First-principles data

NaV3P3O12 [Ima2, no. 46] by r2SCAN+U => mean Bader basin volume V_Bader of Na 9.9 Å³, mean Bader basin volume V_Bader of V 8.6 Å³, mean Bader basin volume V_Bader of P 2.8 Å³, mean Bader basin volume V_Bader of O 14.7 Å³
ZrAcAsO2 [Cmcm, no. 63] by r²SCAN => ε_2 at 3 eV excluding the intraband (Drude) term 3.2, ε_2 at 5 eV excluding the intraband (Drude) term 6.6
BaCoS2O8 [P-1, no. 2] by r2SCAN+U => electron effective mass for density of states calculations 23 m₀, conduction band effective density of states N_c at room temperature 2.8e+21 cm^-3, CB1–CB2 separation within the CBM spin channel 0.95 eV, hole mass 38 m₀, valence band DOS mass 19 m₀, effective DOS N_v (T = 300 K) 2.1e+21 cm^-3
LiU2O6 [Pnn2] by HSE06 => theoretical smallest valence-to-conduction band separation at the same k-point 2.96 eV
Fe2Ra4S4I5 [I4/m, no. 87] by r2SCAN+rVV10 => net magnetization 0.0 Bohr magnetons per atom
Sr2AsH [P2_1/c, no. 14] by r2SCAN+rVV10 => average Bader charge of Sr 1.41 e, average Bader charge of As -2.03 e, average Bader charge of H -0.79 e
In4HgI2Cl2 [C2/m, no. 12] by r2SCAN+rVV10 => abs(C_Q) for Cl 6.72 MHz, Cl NQR frequency ν_NQR (highest line) 3.38 MHz
La2Au6Ga intermetallic [P-3m1, no. 164] by r²SCAN => electric field gradient V_zz at La -3.72 ×10²¹ V/m², asymmetry parameter η of the La EFG tensor 0.00, abs(C_Q) for La 18.5 MHz, La NQR frequency ν_NQR (highest line) 3.97 MHz, electric field gradient V_zz at Ga 1.29 ×10²¹ V/m², asymmetry parameter η of the Ga EFG tensor 0.00
thallium silver iridium fluoride (TlAgIrF6) [C2, no. 5] by r²SCAN => spontaneous magnetization 0.070 T
Sc5CoPd4 [P4/mmm] by r²SCAN => ε_2 at 3 eV excluding the intraband (Drude) term 6.7, ε_2 at 5 eV excluding the intraband (Drude) term 13
cesium nickel plutonium oxide (Cs2NiPu3O12) [R-3m, no. 166] by r²SCAN => hole effective mass m_h* in the (001) plane 2.0 m₀, hole effective mass along [001] 5.0 m₀
La3SbO7 [P-1, no. 2] by r²SCAN => mean Bader basin volume V_Bader of La 18.7 Å³, mean Bader basin volume V_Bader of Sb 9.4 Å³, mean Bader basin volume V_Bader of O 14.7 Å³